Computed values

1. TiNbRu2 [P4/mmm], Ta(Nb) center, sublattice concentration 1/8: HSE06 hybrid DFT (remark: doubtful: the cells may differ in a second way, such as a distortion that only some of them made, so their differences needn't come from the stated change) DOS within ~0.4 eV of EF 0.553 states/eV per atom